| Crystal | Space group | Case | Method | Remark | Result |
|---|---|---|---|---|---|
| LiBi intermetallic | No. 123 | - | PBE | - | average band velocity magnitude at EF 13.29 10⁵ m/s |
| B₂NP | No. 25 | - | HSE06 | - | calculated band gap Eg 1.1 eV |
| potassium mercury oxide (K₂HgO₂) | No. 139 | +1% uniaxial strain along [110] | PBEsol | - | εs 7 |
| Al₄Ga₂NP₅ | No. 156 | - | PET-OMAD-S (machine-learned potential) | - | atomic volume 19 Å³ per atom |
| strontium mercury silicide (SrHg₂Si₂) | No. 139 | - | r2SCAN+D4 | doubtful: it includes the strain energy of another functional's geometry | ΔHf -0.2 eV atom⁻¹ |
| BiSb₃Se₂Te₄ | No. 160 | - | LDA | doubtful: it includes the strain energy of another functional's geometry | ΔHf -0.2 eV atom⁻¹ |
| chromium molybdenum nitride (CrMoN₂) | No. 156 | -1% uniaxial strain along [1-100] | PBE | - | mean strain normal to the load axis 0.238 % |
| zinc tin nitride (ZnSnN₂) | No. 160 | - | PBE | doubtful: it includes the strain energy of another functional's geometry | ΔHf 0.2 eV atom⁻¹ |
| MnFeNi₆ intermetallic | No. 123 | +1% biaxial strain in the (001) plane | PBEsol | - | out-of-plane strain normal to (001) -1.114 % |
| BaCa3O4 | C2/m | - | MACE-MPA-0 (machine-learned potential) | without LO-TO splitting | highest phonon wavenumber at q = 0 (without LO–TO splitting) 443 cm⁻¹ |
| potassium lanthanum tin oxide (KLaSn₂O₆) | No. 123 | +3% biaxial strain in the (001) plane | PBEsol | - | strain-induced change in total energy 21.43 meV atom⁻¹; average in-plane normal stress (+ tensile, − compressive) 8.357 GPa |
| yttrium lanthanum aluminum oxide (YLaAl₂O₆) | No. 164 | - | revPBE | - | mh* (harmonic average over directions) 1.834 m_e |
| ordered Ba₂Zr₀.₅Ti₀.₅SnO₆ | No. 139 | +1% biaxial strain in the (100) plane | rigid-ion Morse (force field) | - | atomic volume 14 Å³ per atom |
| Mo2FeCo3Ga2 | Pn-3m | - | PBE | - | atomic volume 13 Å³ per atom |
| ordered Hf₀.₅Ti₀.₅N | No. 123 | +0.8% uniaxial strain along [110] | PBEsol | without LO-TO splitting | highest phonon wavenumber at q = 0 (without LO–TO splitting) 582 cm⁻¹ |
| Ni3SO6 | R3 | -0.75% biaxial strain in the (0001) plane | PBE | not the ground state | cell parameter a 4.914 Å; lattice parameter c 13.51 Å; ρ_calc 5.365 g cm⁻³; mean nearest-neighbour distance 1.802 Å; smallest first-neighbour distance of sulfur 1.638 Å; maximum distance from S to its first-shell neighbors 1.837 Å |
| ThCN | No. 12 | - | r2SCAN | - | min. optical phonon freq. at Γ (imag. as negative) 92.83 cm⁻¹; mean electronic dielectric constant ε∞ 6.550; orientationally averaged refractive index in the long-wavelength limit 2.559 |
| AgK₂AsI₆ | No. 225 | at 2 GPa | WC | - | atomic volume 36 Å³ per atom |
| tungsten rhenium oxide (W₂ReO₉) | No. 164 | +2.4% biaxial strain in the (0001) plane, other dimensions held | PBEsol | doubtful | strain-induced change in total energy 24.41 meV atom⁻¹ |
| TiLaNO₂ | No. 51 | at 10 GPa | r2SCAN | - | maximum distance from O to its first-shell neighbors 2.032 Å; volume change -4.549 % |
| chromium aluminum oxide (CrAl₃O₆) | No. 146 | at 3 GPa | PBE | - | highest spin magnetic moment among all atomic sites 2.376 μB |
| ruthenium cobalt nickel silicide (RuCo₂NiSi₄) | No. 166 | - | SevenNet-0 (machine-learned potential) | - | atomic volume 12 Å³ per atom |
| In2PSb | R3m | +4.5% shear strain between [1-100] and [11-20] | PBEsol | - | strain-induced change in total energy 4.441 meV atom⁻¹; τ_shear 1.107 GPa |
| lithium indium telluride (LiInTe₂) | No. 160 | - | r2SCAN | - | atomic volume 33 Å³ per atom |